DFT results

* BeMg₂SeTe₂ (Imm2), (010) biaxial strain, ε = +2.4%: r2SCAN onset of strong absorption (10 per μm) 3.948 eV, reflectance at 589 nm 18.77 %, refractive index at 589 nm 2.529, extinction coefficient at 589 nm 0.000, refractive index at 193 nm 1.937, extinction coefficient at 193 nm 2.348
* AgInTe₂ (P2₁): B1WC onset of strong absorption (10 per μm) 1.799 eV, reflectance at 589 nm 29.82 %, refractive index at 589 nm 3.295, extinction coefficient at 589 nm 0.577, refractive index at 193 nm 1.684, extinction coefficient at 193 nm 2.152 [measured: AgInTe2 (chalcopyrite, I-42d): refractive index 3.4]
* GeH4 (C2/c): mTASK onset of strong absorption (10 per μm) 4.954 eV, reflectance at 589 nm 7.203 %, refractive index at 589 nm 1.734, extinction coefficient at 589 nm 0.000, refractive index at 193 nm 1.789, extinction coefficient at 193 nm 0.808
* CuS₂TaO₇ (Cmcm): rev-vdW-DF2 onset of strong absorption (10 per μm) 3.900 eV, reflectance at 589 nm 14.83 %, refractive index at 589 nm 2.223, extinction coefficient at 589 nm 0.228, refractive index at 193 nm 1.805, extinction coefficient at 193 nm 0.918
* CdNb2O6 (C2/m): r2SCAN onset of strong absorption (10 per μm) 4.526 eV, reflectance at 589 nm 14.71 %, refractive index at 589 nm 2.244, extinction coefficient at 589 nm 0.000, refractive index at 193 nm 2.018, extinction coefficient at 193 nm 1.486
* Bi₂TeO₆ (Aea2): DSH onset of strong absorption (10 per μm) 4.572 eV, reflectance at 589 nm 14.23 %, refractive index at 589 nm 2.212, extinction coefficient at 589 nm 0.000, refractive index at 193 nm 2.954, extinction coefficient at 193 nm 0.567
* In₄AlP₄Sb (Imm2), biaxially strained by +3% in the (001) plane, cell otherwise fixed: HSE06 onset of strong absorption (10 per μm) 2.205 eV, reflectance at 589 nm 32.69 %, refractive index at 589 nm 3.624, refractive index at 193 nm 1.351, extinction coefficient at 193 nm 2.499
* K₂Au₂HfTe₄ (C222): HSE06 onset of strong absorption (10 per μm) 2.262 eV, reflectance at 589 nm 29.70 %, refractive index at 589 nm 3.371, extinction coefficient at 589 nm 0.270, refractive index at 193 nm 2.020, extinction coefficient at 193 nm 1.361
* BaPbCu2Se2F2 (P4mm): WC onset of strong absorption (10 per μm) 1.503 eV, reflectance at 589 nm 27.71 %, refractive index at 589 nm 3.070, extinction coefficient at 589 nm 0.651, refractive index at 193 nm 1.919, extinction coefficient at 193 nm 2.046
* Sr₂SnO₄ (P4₂/ncm), [001] axis strained by +1%, remaining dimensions unchanged: r2SCAN onset of strong absorption (10 per μm) 4.700 eV, reflectance at 589 nm 10.28 %, refractive index at 589 nm 1.944, extinction coefficient at 589 nm 0.000, refractive index at 193 nm 2.458, extinction coefficient at 193 nm 0.615
* Na₃LaAs₂ (P3̄m1): GW (G0W0@HSE06) (remark: doubtful: the result may have an error that comes from the set-up or the analysis) onset of strong absorption (10 per μm) 2.435 eV, reflectance at 589 nm 31.43 %, refractive index at 589 nm 3.552, extinction coefficient at 589 nm 0.003, refractive index at 193 nm 1.105, extinction coefficient at 193 nm 2.209
* Al₂B₆N₅P₃ (P3m1), +1% [11̄00] uniaxial strain: r2SCAN onset of strong absorption (10 per μm) 3.715 eV, reflectance at 589 nm 21.30 %, refractive index at 589 nm 2.714, extinction coefficient at 589 nm 0.021, refractive index at 193 nm 3.107, extinction coefficient at 193 nm 1.347